First-principles data

We ran DD-r2SCAN on Cr incorporated on the Si sublattice (Cr(Si)) in 3C-SiC (in its lowest form at each charge) (remark: not checked against measurements) and found that its isotropic elastic dipole in charge state 0 (positive for lattice expansion) is 4.3 eV.

We ran RPBE on Rh at a substitutional site (Rh(Mo)) in Mo in Im-3m, cubic (remark: the same calculation in PBEsol missed its lab check) and found that its elastic dipole P, with P_ij = P δ_ij (positive for expansion of the host) is -2.2 eV.

When interstitial Nb in diamond cubic Si in Fd-3m (in its lowest form at each charge) is calculated with r²SCAN, the isotropic elastic dipole in charge state -1 with the Fermi level at the VBM (positive for lattice expansion) is 2.9 eV.

We ran DD-r2SCAN on interstitial Ga (Ga(i)) in zinc blende GaP in F-43m, cubic (in its lowest form at each charge) (remark: not checked against measurements) and found that its isotropic elastic dipole in charge state +2 with the Fermi level at the VBM (positive for lattice expansion) is 12.3 eV.

We ran r²SCAN on Li at a substitutional site (Li(Ag)) in Ag in Fm-3m, cubic (remark: the same calculation in PBEsol missed its lab check) and found that its elastic dipole P, with P_ij = P δ_ij (positive for expansion of the host) is -1.6 eV.

When Ir at a substitutional site (Ir(Cu)) in fcc Cu is calculated with r²SCAN (remark: the same calculation in PBEsol missed its lab check), the elastic dipole P, with P_ij = P δ_ij (positive for expansion of the host) is 3.9 eV.

We ran RPBE on Mn at a substitutional site (Mn(Nb)) in bcc Nb (remark: the same calculation in PBEsol missed its lab check) and found that its elastic dipole P, with P_ij = P δ_ij (positive for expansion of the host) is -7.8 eV.

When Mo incorporated on the Ni sublattice (Mo(Ni)) in NiSi2 in Fm-3m, cubic is calculated with RPBE (remark: not checked against measurements), the elastic dipole P, with P_ij = P δ_ij (positive for expansion of the host) is 5.9 eV.

When a K interstitial (K(i)) in alpha-Ge (in the lowest form on its migration path) is calculated with HSE (remark: the same calculation in r2SCAN missed its lab check), the isotropic elastic dipole in charge state +1 with the Fermi level at the VBM (positive for lattice expansion) is 14.1 eV.

When Si incorporated on the C sublattice (Si(C)) in rock salt TaC in Fm-3m, cubic is calculated with GGA-PBEsol (remark: not checked against measurements), the elastic dipole P, with P_ij = P δ_ij (positive for expansion of the host) is 22.8 eV.

When In incorporated on the Ti sublattice (In(Ti)) in cubic TiC is calculated with GGA-PBEsol (remark: not checked against measurements), the elastic dipole P, with P_ij = P δ_ij (positive for expansion of the host) is 12.2 eV.

When Sn at a substitutional site (Sn(Fe)) in bcc Fe is calculated with RPBE (remark: this method missed its lab check), the elastic dipole P, with P_ij = P δ_ij (positive for expansion of the host) is 13.2 eV.